Formula	System	Functional	Remark	Stable charge state at the a-La2O3 VBM [e]	Most stable charge state when E_F lies at the CBM of a-La2O3 [e]
H_i point defect near the interface of a-La2O3 on a-SiO2	depth of 4.2 Å in amorphous SiO2 from interface 1, 1 O neighbor(s) in charge state +1, 1 Si neighbor(s) in charge state -1	HSE06	one site in one model; shallow levels aren't counted; its depth differs with its charge	1	-1